DFT results

* a single Rh adatom on Rh(111) with Pb in a quarter of its top layer: PBEsol (remark: the added element's arrangement is assumed) distance to the closest Rh atom at the energetically most favorable site 2.51 Å, adsorption height at the most stable site, measured from the clean surface's topmost atom 1.23 Å, Bader charge at the preferred adsorption site -0.14 e, absolute Hirshfeld spin moment of the adatom at its most stable site 0.00 μ_B